{"formula": "Cu2Sr2SSeF2", "sg": "No. 99", "xc": "r2SCAN", "remark": "doubtful", "harmonic mean of the directional hole effective masses [m0]": 0.879}
{"formula": "TiSi2", "sg": "No. 15", "case": "Ta_Ti center, 1 out of 10", "xc": "MS-PBEl", "remark": "doubtful: it includes the strain energy of another functional's geometry", "substitution energy E_sub [eV]": 0.76}